Computed values

[MS1] SiGeS4 in I-4: hole conductivity effective mass (directional harmonic mean) = 1.331 mₑ
[r²SCAN] cubic Mn₃Ge in Pm-3n, No. 223 (remark: doubtful): net magnetic moment μ = 2.79 μB/atom [experiment: Mn3Ge (D0_22, I4/mmm): saturation moment per atom = 0.23 μB (298 K, composition Mn3.4Ge)]
[v2-sregTM] Au4Ge in I-42m, on the lattice of Au4Si: density of states within about 0.2 eV of the Fermi energy = 0.120 states/eV per atom
[MACE-MPA-0 (machine-learned potential)] NaCdPbSb in F-43m: volume per atom = 28.7 Å3/atom